Task: estimate the r2SCAN, for the best-conducting or the mean polarisation result for La<sub>3</sub>RhSn (space group Pnma) (remark: above a zero of ε1 at 0.41 eV that is too damped to count).
Answer: energy of the lowest-lying plasmon mode for the most conducting or the mean polarization 11.80 eV